bare monoclinic HfO2(-111), C atom (in C2H3O2; bonded to 2 O and C) of reacted acetic acid (split into C2H3O2 (on Hf) and H (on O)), coverage 0.76 per nm² by r2SCAN ΔSCF on r2SCAN+rVV10 geometries (remark: not checked against measurements; other products may be lower) => initial-state part of the C 1s shift (relative to C bonded to 2 O and C in gaseous AcOH) 0.74 eV